DFT results

* La2O3(0001) (hexagonal, hydroxylated, 10.0 OH/nm²), reaction O-H* + HfCl4 → O-HfCl3* + HCl at a full inhibitor layer of aniline (bound by aniline + OH* → C6H6N* + H2O; 3.3 per nm²), less one molecule per cell,, lateral cell area: 1.20 nm²: ωB97M-V//r2SCAN+rVV10 (remark: not checked against measurements; from a constrained structure, not a true saddle; the slab has a lower form; the surface has many forms, and lower ones may exist; the true top may be higher) transition-state energy relative to the separated reactants -1.27 eV, activation barrier from the adsorbed state 0.65 eV, ΔE‡ shift of the TS level by the inhibitor (inhibited − uninhibited, best site on each) 1.36 eV
* bare Ru(0001) slab, reaction [C3H4F3S]* + Ru(EtCp)2 → EtCp* + [C3H4F3S]Ru(EtCp) (Ru(EtCp)2 = bis(ethylcyclopentadienyl)ruthenium) at a full inhibitor layer of CF3C2H4SH (bound by CF3C2H4SH → C3H4SF3* + ½ H2; 5.7 per nm²), 1.57 nm² periodic slab, gas held at 10 Pa: transition-state theory on optB88-vdW//r2SCAN+rVV10 (remark: not checked against measurements; an inhibitor lifts off the surface, over an unknown barrier; from a constrained structure, not a true saddle; includes a rearrangement of the surface; its electronic state is in doubt; the final products' energy is unknown; the top may be a constrained point on the way into the layer; with estimated vibrations) log10(r_net / s⁻¹) per site at 150 °C, competing reactions neglected -78.0, log10(r_net / s⁻¹) per site at 250 °C, competing reactions neglected -63.4, log10(r_net / s⁻¹) per site at 350 °C, competing reactions neglected -53.5